Simulation summary

Task: estimate the B3LYP-D3(BJ) saddle energies with OrbMol vibrations in Eyring rates result for HF in the presence of trifluoroacetic acid (TFA) at 120 °C and 5000 Pa (remark: the pressure is the additive's, beside 1,000 Pa of HF).
Answer: branching fraction of the additive-assisted channel in nitride etching 1, log₁₀(nitride etch rate, nm/min) 0.04 and log10 of the nitride selectivity 8.79